Simulation summary

formula	symmetry	method	remark	calculated E_onset − E_g [eV]	lowest photon energy with direct absorption coefficient α_dir ≥ 10 μm⁻¹ [eV]	direct optical absorption coefficient α at λ = 589 nm [per μm]	limiting efficiency of a 0.5-micrometre-thick solar cell based on the direct absorption spectrum [%]
Na4BiH	C2/m	r2SCAN shifted to the HSE06 gap with spin–orbit coupling	-	0.17	1.41	27	25.9
Rb2PbTeS	P2_1/m, monoclinic	r2SCAN+rVV10 shifted to the HSE06 gap	-	0.28	2.39	3.2	19.2
K2InBiO	P2_1/m, monoclinic	r2SCAN shifted to the HSE06 gap with spin–orbit coupling	-	0.00	1.65	17	15.1
Mg3CrTa3N8	R-3m, rhombohedral	r2SCAN shifted to the HSE06 gap	-	0.07	1.97	13	30.1
KCeTe2	R-3m, rhombohedral	r2SCAN+rVV10 shifted to the HSE06 gap	-	0.74	3.66	0.00	6.3
BaGdNiFeO5	P4mm, tetragonal	r2SCAN+U shifted to the HSE06 gap	-	0.60	4.02	0.00	4.4
K4Ni3O6	P1, triclinic	r2SCAN+U shifted to the HSE06 gap	-	0.05	2.43	0.00	14.7
Cs3Tm3PuS8	R-3m	r2SCAN+rVV10 shifted to the HSE06 gap	4f levels left out	0.20	3.99	0.28	17.4
CaCuCrS3	P2_1/m, monoclinic	r2SCAN shifted to the HSE06 gap	-	0.33	2.50	3.9	24.0
Cs2KSn2Cl7	I4/mmm, tetragonal	r2SCAN+rVV10 shifted to the HSE06 gap	-	0.00	2.56	6.2	25.1
CsNiRuBr6	P312, trigonal	r2SCAN+U+rVV10 shifted to the HSE06 gap	-	0.11	3.39	2.0	14.1
TiTa3O6	R-3, rhombohedral	r2SCAN+U shifted to the HSE06 gap	-	0.10	1.73	25	30.4
Rb2FeSbF6	I4/mmm	r2SCAN+U shifted to the HSE06 gap	-	0.07	3.60	0.087	4.7
Ag2BeSnSe4	I-4, tetragonal	r2SCAN+rVV10 shifted to the HSE06 gap	-	0.13	2.37	5.8	29.1
FeP4	C2/c	r2SCAN shifted to the HSE06 gap	-	0.22	2.18	8.5	24.3
MgZnSnSe4	I-4	r2SCAN+rVV10 shifted to the HSE06 gap	-	0.04	2.94	0.00	17.1
Sr4Bi6Se13	P2_1/m, monoclinic	r2SCAN+rVV10 shifted to the HSE06 gap	-	0.04	1.95	14	25.5
Li3Tm2ScSe6	C2/m	r2SCAN shifted to the HSE06 gap	4f levels left out	0.88	3.34	0.00	2.1
MgCd4Se5	R3m	r2SCAN+rVV10 shifted to the HSE06 gap	-	0.04	3.10	4.2	25.9
La2CrN4	Pnma, orthorhombic	r2SCAN shifted to the HSE06 gap	-	0.16	2.98	0.00	10.3
Rb3Cu2MgCl9	P-3m1	r2SCAN shifted to the HSE06 gap	-	0.00	1.30	36	32.7
Ba2HfTe2S2	I4/mmm, tetragonal	r2SCAN+rVV10 shifted to the HSE06 gap	-	0.80	2.26	8.5	12.3
Ag2ZnSeBr2	Cmc2_1, orthorhombic	r2SCAN+rVV10 shifted to the HSE06 gap	-	0.23	3.83	0.00	11.1
AgHg2PdF8	P2/m, monoclinic	r2SCAN shifted to the HSE06 gap	-	0.03	2.27	3.9	23.6
YZnInTe3	P2_1/m, monoclinic	r2SCAN+rVV10 shifted to the HSE06 gap	-	0.35	2.57	4.0	22.8
CaLaTiO4	Aem2, orthorhombic	r2SCAN+U shifted to the HSE06 gap	-	0.28	2.15	7.6	19.5
ordered Rb0.5Na0.5NiCl4	R-3, rhombohedral	r2SCAN+U+rVV10 shifted to the HSE06 gap	-	0.06	2.70	0.00	9.7
TbLuCu2O2Se2	P4mm, tetragonal	r2SCAN shifted to the HSE06 gap	4f levels left out	0.05	3.50	0.00	14.9
Tl4UO5	I4/m	r2SCAN shifted to the HSE06 gap	-	0.46	3.83	0.00	4.1
KGd2AgS4	Cmcm, orthorhombic	r2SCAN shifted to the HSE06 gap	-	0.39	3.39	0.00	8.0
Sr2BiRhO6	C2/m, monoclinic	r2SCAN shifted to the HSE06 gap	-	0.41	1.52	59	22.0
Tl2MgSnO6	R3, rhombohedral	r2SCAN shifted to the HSE06 gap	-	0.49	2.98	0.26	13.9